First-principles data

Rb2PbCe2S6 in C2/m / r²SCAN+rVV10 / hole eff. mass (a direction) 2.5 m₀ / hole effective mass along the b axis 3.8 m₀